Calculations on indium impurity at the (101̄1)[12̄10] symmetric tilt boundary in hexagonal close-packed ruthenium (A = 0.66 nm² per solute) with r2SCAN meta-GGA (remark: not checked against measurements) yield a free-surface segregation energy from a substitutional site in bulk Ru (negative if bound) (solute at its most stable site on either fracture surface) of -2.64 eV. Calculations on V_O near the a-SiO₂/a-InGaZnO₄ interface (3.1 Å from interface 2 in a-InGaZnO₄, coordinated by 1 Ga, 1 In and 1 Zn, EF at the a-InGaZnO₄ VBM, chemical potential referenced to O₂ molecules) with r2SCAN meta-GGA (remark: one site in one model; not converged with the cell's size; a lower structure may be missing; not checked against measurements) yield a formation energy (charge +2) of 0.79 eV.